bare Si(100) slab with p(2×2) buckled dimer rows, etch step CHF3(g) → CHF2 (on 1 Si) + F (on 1 Si) (CHF3 breaking its C-F bond), lateral cell area of 1.18 nm² by RPBE//r2SCAN+rVV10 (remark: not checked against measurements) → barrier height measured from the adsorbed state 0.80 eV, transition-state energy relative to the separated reactants 0.89 eV, reverse activation energy 2.97 eV, largest cumulative energy rise between any state and a later one on the reaction pathway 0.89 eV
gas-phase dissociative ionization e⁻ + AlMe(NEt2) → AlMe + NEt2⁺ (rearranged) + 2 e⁻ by CCSD(T)//ωB97X-D3(BJ) (remark: not checked against measurements) → thermodynamic energy threshold E_thr at 0 K 7.47 eV
a-Si3N4 with an areal density of 4.3 per nm² for NH2 and 4.3 per nm² for NH, reaction N-H* + HfI4 → N-HfI3* + HI, lateral cell area: 1.16 nm² by HSE06-D3(BJ)//r2SCAN+rVV10 (remark: r2SCAN+rVV10 missed its lab check on barriers; includes a surface proton's move; its edge-sharing tetrahedra may be unusually reactive; one patch of a glass that a learned potential made; the slab has a lower form) → barrier height measured from the adsorbed state 1.09 eV
gas-phase reaction MoCl5 + Si(NH2)(OSiH3)3 → Mo(NH2)Cl4 + SiCl(OSiH3)3, second reactant: a molecular model of an amino group on oxide; surface modeled: silicon oxynitride by transition-state theory with Eckart tunneling on ωB97M-V//ωB97X-D3(BJ) (remark: not checked against measurements; overstated, as the saddle lies below the reactants) → decadic logarithm of the fraction of reactive collisions in the infinite-pressure limit at 100 °C -8.3, decadic logarithm of the fraction of reactive collisions in the infinite-pressure limit at 200 °C -8.3, decadic logarithm of the fraction of reactive collisions in the infinite-pressure limit at 300 °C -8.2, decadic logarithm of the fraction of reactive collisions in the infinite-pressure limit at 400 °C -8.1
α-cristobalite SiO2(101) with 4.9 single silanols per nm², Cl atom (in Cl3H2HfO3Si; bonded to Si; one of 3 alike) of the adsorbed product of the step Hf-O-H* + SiCl4 → Hf-O-SiCl3* + HCl (earlier: HfCl4 binds at O-H and loses Cl as HCl, then H2O replaces the grafted group's Cl with OH, releasing HCl (three times)), coverage 0.61 per nm² by r2SCAN ΔSCF on r2SCAN+rVV10 geometries (remark: its lab check passed, but had no case like this; the product may have lower forms) → Cl 2p3/2 binding energy (referenced to the vacuum level of the adsorbate-free surface, calibrated to one measured line) 205.68 eV
gaseous GaH2(OH2)⁻, singlet, in loosely held pieces, anion of: aquadihydridogallium by ωB97X-D3(BJ) → shortest Ga–H distance 1.725 Å, distance between the gallium and oxygen atoms 3.699 Å
the aqueous cleavage of the Hf-O bond of Hf(OH)3-OHf(OH)3 (a cluster model of HfO2) by HF2⁻, 1 further explicit water, etchant at 1 mol/L, a path on which the metal first binds the new group by ωB97M-V/SMD//B3LYP-D4 (remark: this method missed its lab check; the metal has fewer neighbors than in many solids, so may react far more easily than its film; the metal may hold too few waters; with so few waters the separated reactants lie too high, so the etchant seems too reactive; ωB97M-V's barriers on metals are below measured ones; forms with a further bridge, which can be much lower, were left out) → gas-phase electronic energy term in the Gibbs free energy barrier ΔG‡ at 25 °C 75.8 kJ/mol, solvation contribution to the Gibbs free energy of activation (implicit solvent, 25 °C) -15.4 kJ/mol, zero-point correction to the Gibbs free energy barrier at 25 °C -1.6 kJ/mol, thermal correction to ΔH‡ at 25 °C (ZPE not included) -2.8 kJ/mol, entropy term (-TΔS) of the free energy barrier at 25 °C 7.0 kJ/mol
adsorbate-free Cu (111) facet, F atom (in FN; bonded to N) of reacted NF3 (split into FN (on Cu) and 2 × F (on Cu)), θ = 1.14 nm⁻² by PBEsol ΔSCF on r2SCAN+rVV10 geometries (remark: its lab check passed, but had no case like this; other products may be lower) → F 1s core-level binding energy (CLBE, Fermi-level reference, aligned to one measured peak) 684.30 eV
low-density a-InGaZnO4 model with ρ = 5.53 g·cm⁻³, Zn atom (neighbours O at 1.85, 1.90 and 1.93 Å; nearest metal Ga at 3.01 Å; 2.41 Å from the defect) at an O vacancy holding one H (charge 0; as H on metal; the missing O was bonded to 2 In and 1 Zn; nearest metals In at 1.9 Å, In at 2.3 Å, Zn at 2.4 Å, In at 3.2 Å and Zn at 3.3 Å) by LAK on r2SCAN geometries (remark: a learned potential made the glass; this form is never the stable one in HSE06) → local s spin magnetization inside the PAW sphere 0.000 electrons, on-site p spin magnetisation within the PAW radius 0.003 electrons, on-site d spin population (PAW sphere) 0.006 electrons
amorphous MoO3 surface bearing 4.1 OH groups per square nanometer, a model of the native oxide on Mo metal, reaction O-H* + MoO2Cl2 → O-MoOCl2(OH)*, lateral cell area: 1.46 nm² by HSE06-D3(BJ)//r2SCAN+rVV10 (remark: r2SCAN+rVV10 missed its lab check on barriers; an approximate top, which may be no true saddle; one patch of a glass that a learned potential made) → barrier height measured from the adsorbed state 0.69 eV, transition-state energy relative to the separated reactants -0.13 eV
second intermediate minimum along the reaction coordinate for Si–N scission by H2SO4 in the water-solvated silicon nitride model cluster SiF3-NHSiH3, 3 further explicit waters, etchant at 1 mol/L, its parts already together, associative path; at this point: adduct by ωB97M-V/SMD//B3LYP-D4 → Si-N WBO (bond to leaving group) 0.46, IAO atomic charge at the Si centre 2.01 e, IAO-derived partial atomic charge on the N being displaced -0.94 e, Si–O Wiberg index for the newly created bond 0.64
loss of O⁻ from gaseous PtOBr⁻ to give PtBr by ωB97M-V//ωB97X-D3(BJ) (remark: not checked against measurements; unsure, as CCSD(T) disagrees) → ΔE_diss(0 K) 5.63 eV
amorphous Al2O3 surface with an OH density of 7.2 nm⁻², reaction O-H* + EtI → O-C2H5* + HI (EtI = iodoethane), lateral cell area: 1.11 nm² by optB88-vdW//r2SCAN+rVV10 (remark: not checked against measurements; one patch of a glass that a learned potential made; other bonds change too; the slab has a lower form) → ΔE_rxn (separated reactants → adsorbed products) 0.08 eV, overall reaction energy, separated reactants to separated products 0.32 eV, byproduct desorption energy, E_des 0.25 eV
the reaction Al(Me-amd)(C2H5)* → Al(C2H5)* + Me-amd* on Al/Sc-terminated Al3Sc(111), Me-amd: N,N'-dimethylacetamidinate by harmonic transition-state theory on RPBE//rev-vdW-DF2 (remark: DFT didn't follow the whole path) → log₁₀ of the forward rate constant kf (s⁻¹) at 200 °C 7.4, log₁₀ of the forward rate constant kf (s⁻¹) at 300 °C 8.2, log₁₀ of the forward rate constant kf (s⁻¹) at 400 °C 8.8, base-10 logarithm of the per-site reverse rate constant in s⁻¹ at 300 °C and unit coverages 12.1
amorphous In-Ga-Zn oxide (In:Ga:Zn = 1:1:2), O atom (bonded to 3 In and 1 Ga; 2.96 Å from the defect) at an O vacancy holding one H (charge +1; as H on metal; the missing O was bonded to 3 In and 1 Zn; nearest metals Zn at 1.9 Å, In at 2.2 Å, In at 2.3 Å, In at 2.7 Å and Zn at 3.6 Å) by r²SCAN (remark: not checked against measurements; a learned potential made the glass; includes a lasting rearrangement of the glass; without the cell's charged background, about 0.2 eV higher per unit of positive charge; with the core hole its sign may differ) → ΔEB(O 1s, initial state) with respect to the pristine-film O average 0.75 eV, ΔEB(O 1s, initial state) with respect to the same site in the defect-free cell 0.04 eV
gaseous ZnMe(SH), name: methyl(sulfanyl)zinc by B2GP-PLYP-D3(BJ)//ωB97X-D3(BJ) (remark: not checked against measurements) → vertical ionisation energy (VIE) 9.41 eV, adiabatic ionization energy 9.25 eV, adiabatic electron affinity (EA_a) 0.00 eV, E(neutral) − E(anion) at the anion's equilibrium geometry 0.87 eV
gas-phase reaction SiMe4 + H2S → SiMe3(SH) + CH4 by ωB97M(2)//PBE0-D3(BJ) (remark: not checked against measurements) → enthalpy of reaction at 298 K -66.0 kJ/mol
Cl on O's site in amorphous Ga-Zn oxide (Ga:Zn = 1:5), at an O site originally bonded to Zn at 1.82 Å, Zn at 2.05 Å, Zn at 2.12 Å, Zn at 2.18 Å, Fermi level at the conduction band minimum, against ½Cl2 and ½O2 by HISS (remark: a learned potential made the glass; not checked against measurements; one site in one model) → E_form, charge state +1 1.59 eV, E_form, charge state -1 1.60 eV
amorphous HfO2 surface with an OH density of 6.7 nm⁻², (cyclopentadienyl)tris(dimethylamido)hafnium adsorbed on a full inhibitor layer of butanoic acid (bound by nPrCOOH + OH* → C4H7O2* + H2O; 5.0 per nm²), lateral cell area: 1.19 nm² by r2SCAN+rVV10 (remark: one patch of a glass that a learned potential made) → shortest H···H distance between the molecule and an inhibitor 2.16 Å, vertical distance of the precursor's Hf above the undisturbed layer's highest heavy atom 1.3 Å, q_Bader of the adsorbed molecule 0.01 e
the aqueous cleavage of the Si-O bond of Si(CH3)(OH)2-OSiH3 (a cluster model of a low-k organosilicate) by F⁻, 3 further explicit waters, etchant at 1 mol/L, associative path by PBE0-D3(BJ)/SMD//B3LYP-D4 (remark: this method missed its lab check; the change with temperature is unreliable) → log10 of the reaction rate per bond in 1/s from the Eyring equation at 80 °C with 1 M etchant 1.3
amorphous In-Ga-Zn oxide (In:Ga:Zn = 10:1:1), O atom (bonded to 3 In and 1 Zn; 3.66 Å from the defect) at interstitial H (charge +1; as a hydroxyl; nearest metals In at 2.6 Å, In at 2.6 Å, Ga at 2.7 Å, In at 3.1 Å and Zn at 3.2 Å) by r²SCAN (remark: not checked against measurements; a learned potential made the glass; without the cell's charged background, about 0.2 eV higher per unit of positive charge; with the core hole its sign may differ) → ΔEB(O 1s, initial state) with respect to the pristine-film O average 0.42 eV, ΔEB(O 1s, initial state) with respect to the same site in the defect-free cell 0.06 eV
one Ru atom on free-standing pristine monolayer h-BN, at 2% biaxial tension by r2SCAN+rVV10 (remark: this method missed its lab check) → binding energy at the most stable site, relative to the free atom (positive = bound) 1.07 eV, penetration transition-state energy vs. free atom 4.21 eV, E_f at the lowest-energy site (μ_Ru = bulk Ru) 5.60 eV, transition-state energy of through-layer migration, bulk ruthenium as reference 10.89 eV
isolated neutral C–Pb atom pair, lowest state found, referenced to the free atoms by scalar-relativistic CCSD(T) (remark: not checked against measurements; lacks spin-orbit coupling, which matters here) → pair potential V(r) at r = 1.4 Å 7.044 eV, pair potential V(r) at r = 1.5 Å 3.065 eV, pair potential V(r) at r = 1.6 Å 0.609 eV, pair potential V(r) at r = 1.8 Å -1.715 eV, pair potential V(r) at r = 2 Å -2.622 eV
the gas-phase ligand exchange SiH3N(CH3)2 + Al(C2H5)3 → SiH3CH2CH3 + Al(N(CH3)2)(C2H5)2 by PBE0-D3(BJ)//ωB97X-D3(BJ) (remark: not checked against measurements) → H(TS) − H(separated reactants) at 298 K on the singlet (S = 0) surface -6.8 kJ/mol